Computed values

At the r2SCAN with spin–orbit coupling level, Cd3AsIBr2 [#6] shows a VB spin splitting of 0.00 meV, a valence-band spin-splitting coefficient α of 0.06 eV Å, a CB spin splitting of 0.00 meV and a spin-splitting coefficient αCB of 0.19 eV Å.

According to r2SCAN with spin–orbit coupling, Ti(IO3)4 [#2] has a VB spin splitting of 0.00 meV, a valence-band spin-splitting coefficient α of 0.00 eV Å, a CB spin splitting of 0.00 meV and a spin-splitting coefficient αCB of 0.00 eV Å.

At the r2SCAN with spin–orbit coupling level, RaCa6O(PO4)4 [#166] shows a VB spin splitting of 0.00 meV, a valence-band spin-splitting coefficient α of 0.00 eV Å, a CB spin splitting of 0.00 meV and a spin-splitting coefficient αCB of 0.00 eV Å.

According to r2SCAN with spin–orbit coupling, Na2BaSiO4 [#121] has a VB spin splitting of 0.00 meV and a CB spin splitting of 0.00 meV.

According to r2SCAN with spin–orbit coupling, Cs2K2B10O17 [C2/c] has a VB spin splitting of 0.00 meV, a valence-band spin-splitting coefficient α of 0.00 eV Å, a CB spin splitting of 0.00 meV and a spin-splitting coefficient αCB of 0.00 eV Å.

According to r2SCAN with spin–orbit coupling, C16H8S4Se4 [#2] has a VB spin splitting of 0.00 meV, a valence-band spin-splitting coefficient α of 0.00 eV Å, a CB spin splitting of 0.00 meV and a spin-splitting coefficient αCB of 0.00 eV Å.

According to r2SCAN with spin–orbit coupling, K3ZnH5 [#140] has a VB spin splitting of 0.00 meV, a valence-band spin-splitting coefficient α of 0.00 eV Å, a CB spin splitting of 0.00 meV and a spin-splitting coefficient αCB of 0.00 eV Å.

At the r2SCAN with spin–orbit coupling level, SrAl2P2 [#194] shows a VB spin splitting of 0.00 meV, a valence-band spin-splitting coefficient α of 0.00 eV Å, a CB spin splitting of 0.00 meV and a spin-splitting coefficient αCB of 0.00 eV Å.

At the r2SCAN with spin–orbit coupling level, Sr2BiBr [#166] shows a VB spin splitting of 0.00 meV, a valence-band spin-splitting coefficient α of 0.00 eV Å, a CB spin splitting of 0.00 meV and a spin-splitting coefficient αCB of 0.00 eV Å.

At the r2SCAN with spin–orbit coupling level, Y2Ti2O5Se2 [#139] shows a VB spin splitting of 0.00 meV, a valence-band spin-splitting coefficient α of 0.00 eV Å, a CB spin splitting of 0.00 meV and a spin-splitting coefficient αCB of 0.00 eV Å.

According to r2SCAN with spin–orbit coupling, In5Cl4F3 [C2/m] has a VB spin splitting of 0.00 meV, a valence-band spin-splitting coefficient α of 0.00 eV Å, a CB spin splitting of 0.00 meV and a spin-splitting coefficient αCB of 0.00 eV Å.

At the r2SCAN with spin–orbit coupling level, Zn4AsNCl2 [#82] shows a VB spin splitting of 28 meV and a CB spin splitting of 0.00 meV.

At the r2SCAN with spin–orbit coupling level, alpha-PbO2-type CaCl2 shows a VB spin splitting of 0.00 meV, a valence-band spin-splitting coefficient α of 0.00 eV Å, a CB spin splitting of 0.00 meV and a spin-splitting coefficient αCB of 0.00 eV Å.

At the r2SCAN with spin–orbit coupling level, Y2Zr2O5S2 [#139] shows a VB spin splitting of 0.00 meV, a valence-band spin-splitting coefficient α of 0.00 eV Å, a CB spin splitting of 0.00 meV and a spin-splitting coefficient αCB of 0.00 eV Å.

At the r2SCAN with spin–orbit coupling level, K3ScBr6 [#14] shows a VB spin splitting of 0.00 meV, a valence-band spin-splitting coefficient α of 0.00 eV Å, a CB spin splitting of 0.00 meV and a spin-splitting coefficient αCB of 0.00 eV Å.

At the r2SCAN with spin–orbit coupling level, Cs3AtCl2 [#164] shows a VB spin splitting of 0.00 meV, a valence-band spin-splitting coefficient α of 0.00 eV Å, a CB spin splitting of 0.00 meV and a spin-splitting coefficient αCB of 0.00 eV Å.

According to r2SCAN with spin–orbit coupling, BiGa2Al(BO3)4 [#5] has a VB spin splitting of 2 meV and a CB spin splitting of 280 meV.

At the r2SCAN with spin–orbit coupling level, Na2CaZn2S4 [#12] shows a VB spin splitting of 0.00 meV, a valence-band spin-splitting coefficient α of 0.00 eV Å, a CB spin splitting of 0.00 meV and a spin-splitting coefficient αCB of 0.00 eV Å.

At the r2SCAN with spin–orbit coupling level, WTe2 [#160] shows a VB spin splitting of 510 meV and a CB spin splitting of 180 meV.

At the r2SCAN with spin–orbit coupling level, FrRb4Au5 [#123] shows a VB spin splitting of 0.00 meV, a valence-band spin-splitting coefficient α of 0.00 eV Å, a CB spin splitting of 0.00 meV and a spin-splitting coefficient αCB of 0.00 eV Å.

According to r2SCAN with spin–orbit coupling, NbPtGa [F-43m] has a VB spin splitting of 0.00 meV, a valence-band spin-splitting coefficient α of 0.09 eV Å, a CB spin splitting of 0.00 meV and a spin-splitting coefficient αCB of 0.19 eV Å.

According to r2SCAN with spin–orbit coupling, C6H6O6U [#58] has a VB spin splitting of 0.00 meV, a valence-band spin-splitting coefficient α of 0.00 eV Å, a CB spin splitting of 0.00 meV and a spin-splitting coefficient αCB of 0.00 eV Å.

At the r2SCAN with spin–orbit coupling level, Cs4Sr3F10 [#139] shows a VB spin splitting of 0.00 meV, a valence-band spin-splitting coefficient α of 0.00 eV Å, a CB spin splitting of 0.00 meV and a spin-splitting coefficient αCB of 0.00 eV Å.

According to r2SCAN with spin–orbit coupling, Ba2Ca2OSe2F2 [#139] has a VB spin splitting of 0.00 meV, a valence-band spin-splitting coefficient α of 0.00 eV Å, a CB spin splitting of 0.00 meV and a spin-splitting coefficient αCB of 0.00 eV Å.

At the r2SCAN with spin–orbit coupling level, MgAl2Te2Se2 [#5] shows a VB spin splitting of 0.00 meV, a valence-band spin-splitting coefficient α of 0.10 eV Å, a CB spin splitting of 0.00 meV and a spin-splitting coefficient αCB of 0.09 eV Å.

According to r2SCAN with spin–orbit coupling, C10H8O8Zn [C2/c] has a VB spin splitting of 0.00 meV, a valence-band spin-splitting coefficient α of 0.00 eV Å, a CB spin splitting of 0.00 meV and a spin-splitting coefficient αCB of 0.00 eV Å.

At the r2SCAN with spin–orbit coupling level, C12H10N2S6 [#2] shows a VB spin splitting of 0.00 meV, a valence-band spin-splitting coefficient α of 0.00 eV Å, a CB spin splitting of 0.00 meV and a spin-splitting coefficient αCB of 0.00 eV Å.

At the r2SCAN with spin–orbit coupling level, Ag3SbCl2F6 [#12] shows a VB spin splitting of 0.00 meV, a valence-band spin-splitting coefficient α of 0.00 eV Å, a CB spin splitting of 0.00 meV and a spin-splitting coefficient αCB of 0.00 eV Å.

According to r2SCAN with spin–orbit coupling, Bi2SnF8 [#12] has a VB spin splitting of 0.00 meV, a valence-band spin-splitting coefficient α of 0.00 eV Å, a CB spin splitting of 0.00 meV and a spin-splitting coefficient αCB of 0.00 eV Å.

According to r2SCAN with spin–orbit coupling, Ag8SnSe6 [Pmn21] has a VB spin splitting of 71 meV, a valence-band spin-splitting coefficient α of 0.62 eV Å, a CB spin splitting of 0.00 meV and a spin-splitting coefficient αCB of 0.17 eV Å.

According to r2SCAN with spin–orbit coupling, Rb4CeO4 [#2] has a VB spin splitting of 0.00 meV, a valence-band spin-splitting coefficient α of 0.00 eV Å, a CB spin splitting of 0.00 meV and a spin-splitting coefficient αCB of 0.00 eV Å.

According to r2SCAN with spin–orbit coupling, Rb2K2O(NO2)2 [#71] has a VB spin splitting of 0.00 meV, a valence-band spin-splitting coefficient α of 0.00 eV Å, a CB spin splitting of 0.00 meV and a spin-splitting coefficient αCB of 0.00 eV Å.